| Crystal | Symmetry | Theory | ΔH_f [eV/atom] |
|---|---|---|---|
| intermetallic CaCu₄Au₈ | I4/mmm | r2SCAN | -0.2 |
| manganoquadratite (MnAgAsS₃) | - | r2SCAN | -0.5 |
| Cu7Ag | Cmmm | r2SCAN | 0.1 |
| RbLi6(BO3)2F | Pnma | r2SCAN | -2.5 |
| intermetallic Nb₃Mo₂ | I4/mmm | r2SCAN | -0.1 |
| intermetallic Pd₆Zn | R-3m | r2SCAN | -0.1 |
| K₃Tl₃ZnF₈ (potassium thallium zinc fluoride) | R-3m | r2SCAN | -2.4 |
| AgPbZnCl₅ (silver lead zinc chloride) | C2/c | r2SCAN+rVV10 | -1.2 |
| Cs2NdGdS4 | P-3m1 | r2SCAN+rVV10 | -2.1 |
| intermetallic MgZrCr | P4/nmm | r2SCAN | 0.1 |
| Y₃Mn₂C₆ (yttrium manganese carbide) | P6₃/m | r2SCAN | -0.4 |
| ordered Ba₀.₀₆₂₅Sr₀.₀₆₂₅Ca₀.₈₇₅ | Amm2 | r2SCAN | 0.0 |